formula, space group, system, method, result
elemental fluorine (F), #87, at a pressure of 8 GPa, rev-vdW-DF2, average electron effective mass 1.81 m_0
AlNiPt2Co2, #12, "+3% uniaxial deformation along [001], cell otherwise fixed", PBEsol, mean nearest-neighbour distance 2.561 Å; shortest bond length from Al to its first coordination sphere 2.540 Å; maximum first-shell bond length around aluminum 2.686 Å